Simulation summary

4H-SiC, N_C–S_C pair, 4H polytype, charge state +1, point group Cs / r2SCAN / average N–Si bond length (3 bonds of the defect N, 96-site supercell, single k-point): 1.850 Å / total magnetic moment (spin contribution): 0 μB
Si, Ge_Si–N_Si pair, C3v-symmetric defect, net charge 0 / PBEsol at r2SCAN's lattice / average N–Si bond length (3 bonds of the defect N, 64-site supercell, single k-point): 1.863 Å